DFT results

GdBi3O6 in P-42m by r2SCAN+rVV10 -> volume 16.9 Å³ per atom